First-principles data

We ran DFT (PBEsol) on CaAg2Se2 (P-3m1) and found that its directionally averaged hole effective mass (harmonic mean) is 0.195 m0, its Voigt–Reuss–Hill shear modulus is 24.23 GPa, its E$_{Hill}$ is 64.16 GPa, its elastic tensor component C$_{11}$ is 96.50 GPa and its elastic tensor component C$_{12}$ is 48.01 GPa.
We ran r²SCAN+D3(BJ) on C2H3AuClN (P21/m) and found that its computed bandgap is 3.69 eV.
When Na3LiZr2Se6 (C2/m) is calculated with HSE06 hybrid DFT (remark: doubtful: it includes the strain energy of another functional's geometry), the ΔE$_{mix}$ vs. C2/m Na$_2$ZrSe$_3$ and C2/m Li$_2$ZrSe$_3$ is 8.149 meV per atom.
When MgPtCu$_4$ (F$\bar{4}$3m) is calculated with r2SCAN meta-GGA, the formation energy is -0.21 eV/atom.